Simulation summary

Formula; Theory; Nearest-neighbour distance to Au at the saddle point for the most facile hop [Å]; Saddle-point height over the outermost atom of the clean surface, lowest-energy hopping path [Å]; Bader charge at the saddle point of the lowest-barrier hop [e]; abs(μ_spin) on the adatom (Hirshfeld, easiest-hop saddle) [μB]
a single Co adatom on Au(111) under 1.5% of biaxial compression; r²SCAN+rVV10; 2.46; 1.78; 0.51; 2.20